DFT results

r2SCAN with HSE06 band edges gives C on N's site in Mg3MoN4 (Pmn21) (site 4b at 0.23 0.68 0.6, in equilibrium with the phases into which the crystal would decompose) a formation energy for EF in the middle of the band gap of 2.86 eV. r2SCAN+rVV10 with HSE06 band edges predicts that Mg replacing Cu (MgCu) in CuScSb₂S₅ (Cmc2₁, #36) (in the growth that favours it most) has a formation energy for EF in the middle of the band gap of 0.83 eV.